Calculated properties

GFN1-xTB (tight binding) predicts that SnGe5 (#186) has a volume of 26 Å³ per atom.